DFT results

We ran DFT (r2SCAN) on Ga2Pd3Ba [P6/mmm] and found that its lattice constant a is 5.813 Å and its unit cell dimension c is 3.947 Å.

We ran rev-vdW-DF2 on a neutral La vacancy defect (v_La) in B2 InLa (32-atom host supercell) and found that its density of states within about 0.4 eV of the Fermi energy is 0.823 states/eV per atom.

We ran PET-OMat-S (machine-learned potential) on a Mg-on-W substitution (Mg_W) in Al5W [P6_322] (1 of 8 replaced) and found that its ΔE_sub is 2.0 eV.

We ran hybrid DFT (HSE06) on the (10-10) facet of ZnK4Sb2 [R-3m] (film 8.6 angstroms in thickness) and found that its calculated direct gap E_g,dir is 0.890 eV.